{"formula": "Zr₄FePt", "sg": "P4/mcc", "xc": "r2SCAN", "net magnetization [μB/atom]": 0.3}
{"formula": "Ca2LaZn2In2", "sg": "R-3m", "xc": "r2SCAN", "remark": "metallic, and in good metals electrons carry most of the heat", "Pugh's ratio B/G": 1.22, "longitudinal wave velocity [km s⁻¹]": 3.91, "shear-wave speed cs [km s⁻¹]": 2.45, "average acoustic velocity [km s⁻¹]": 2.69, "Debye temperature θD [K]": 266, "theoretical minimum κL [W/(m K)]": 0.54}
{"formula": "ordered Hf₀.₅Zr₂.₅In₂", "sg": "P4/mmm", "xc": "r2SCAN", "calculated electronic band gap Eg with SOC included [eV]": 0.00}
{"formula": "C₈H₅F₆NO₄S₂", "sg": "Fdd2", "xc": "r2SCAN", "r2SCAN gap without SOC [eV]": 4.61}